First-principles data

Formula & System & Functional & Remark & Average interatomic distance in the bonds that stretch [Å] & Axial component of the bond's Cartesian interatomic force constant [eV/Å²] & Share of the assigned vibration in the band [%] \\
\hline
amorphous SiO2 with a surface OH density of 4.1 nm⁻² & band of the C-C stretch of CH3 bonded to C (mixed with the wag of CH2 bonded to C and Si; one mode per cell) at the reacting site after the step O-H* + Si(nPr)(OMe)3 → O-Si(nPr)(OMe)2* + MeOH, 1.5 nm² cell & r²SCAN+rVV10 & one small patch, and a learned potential made the glass; the product may have lower forms & 1.523 & 18.5 & 55 \\